DD-PBE0 on HSE06 geometries predicts that Mo on In's site next to interstitial F in bixbyite In2O3 (space group Ia-3) (charge +1, spin 1/2, on the In site with 6 O at a mean 2.19 Å, about C1 symmetry, nucleus: In with 6 O at 2.13 to 2.22 Å, 3.42 Å from the atom with the most spin) (remark: the isotropic part lacks core polarization) has a ¹¹⁵In isotropic hyperfine constant of 135 MHz and an axial hyperfine parameter b for indium-115 (with A∥ = a + 2b) of 2.05 MHz.